DFT results

Crystal	System	Theory	Si-Si bond distance (bond to the leaving group) [angstrom]
second intermediate in the aqueous cleavage of the Si-Si bond of SiHF-Si on an edge of a ten-atom cage cut from silicon and capped with H, as on a (100) face (a cluster model of silicon) by HF	3 further explicit waters, etchant at 1 mol/L, associative path; at this point: with the bond broken and a new group on the center	B3LYP-D4/C-PCM	3.648